Simulation summary

BaSbO2Cl (Cmcm)
functional: r2SCAN
bulk elastic modulus: 48 GPa